DFT results

With hybrid DFT (HSE06), we obtain for ordered CdS0.5Se0.5 (#70) a cell parameter a of 5.580 angstrom, a c-axis lattice parameter of 11.14 angstrom, a density ρ of 6.434 g/cm³ and a mean distance to the closest neighbouring atom of 2.725 angstrom.
With HISS, we obtain for Lu2Br5 (P21/m) (-1.5% uniaxial strain along [010]) a calculated energy gap of 0.00 eV.
With vdW-DF, we obtain for Cu1 Li1 O4 S1 (#82) (remark: without LO-TO splitting) a maximum zone-center phonon frequency (no LO-TO splitting) of 957 cm⁻¹.
With HSE06+D3(BJ), we obtain for Se3 Sn4 Ta4 Te1 (#107) ((001)-plane biaxial strain: -1%) a volume of 21.1 Å³/atom.
With optB88-vdW, we obtain for Co7 W1 (#225) a calculated energy gap of 0.00 eV.
With r2SCAN+rVV10, we obtain for Co5 Ni1 (#65) (+0.8% [100] uniaxial strain) a net magnetization of 1.66 μB/atom.
With DFT-LDA, we obtain for AsSeF (P21) a mh* (harmonic average over directions) of 0.500 m_0.
Calculations on a two-dimensional crystal of ordered PbS0.5Se0.5 (biaxial in-plane strain ε = +1.6%) with DFT-LDA yield an electron band mass of 0.14 m_0.
Calculations on As2 Co1 Mo1 (#194) with hybrid DFT (HSE06) yield a single-crystal elastic constant C33 of 336.1 GPa, a single-crystal elastic constant C44 of 155.6 GPa, a ν_VRH of 0.267, a longitudinal wave speed cL in a polycrystal of 6.234 km/s, an isotropic aggregate VS of 3.515 km/s and an elastic-constant Debye temperature TD of 477.4 K.
With MS0, we obtain for tungsten thiotetrachloride (WSCl4) (#2) a median ħω of optical transitions of 4.922 eV.
With DFT (r2SCAN), we obtain for As1 C2 Hf4 Mg1 (#187) (-0.8% [0001] uniaxial strain) an average DOS within approximately ±0.2 eV of the Fermi level of 0.518 states/eV per atom, a strain energy per atom of 0.658 meV/atom and a uniaxial stress σ (positive in tension) of -1.550 GPa.
With TM, we obtain for Ba2 Fe1 O6 Pb1 (#225) (remark: not the ground state) a calculated energy gap of 0.00 eV.